We ran RPBE//rev-vdW-DF2 on the reaction Al(CH3CH(CH2)CH3)(dmap)* → Al(dmap)* + CH3CH(CH2)CH3* on Al/Cu-terminated θ-CuAl2(101) (dmap: 1-dimethylamino-2-propoxide) (remark: this method puts whole depositions too far uphill) and found that its reaction energy for separately adsorbed reactants and products is -0.01 eV. We ran HSE06 on r2SCAN+rVV10 geometries on 2H-phase MoTe2 (P63/mmc) with 6.25% substitution of Se for Te (dopant density 1.6×10²¹ cm⁻³) (layered bulk, periodic dopants (q = 0), undoped r2SCAN+rVV10 cell, w/o SOC) (remark: this method missed its lab check) and found that its calculated change in the gap between the host-like VBM and CBM on doping is -0.005 eV.